Computed values

Hf/GaSb(110) interface by r2SCAN with HSE06 band edges (remark: this method failed a lab check: a barrier's change between two contacts on one III–V crystal; this method failed a lab check: a barrier's change between two nitrides or other such compounds on Si or Ge) -> Schottky barrier height for electrons 0.27 eV, Schottky barrier height for holes 0.27 eV
I41md TaP(101) on P3121 BaZnO2(10-10) by r2SCAN+rVV10 with HSE06 band edges (remark: this method failed a lab check: a barrier's change between two metals on one substrate) -> Schottky barrier height for electrons 0.45 eV, Schottky barrier height for holes 3.53 eV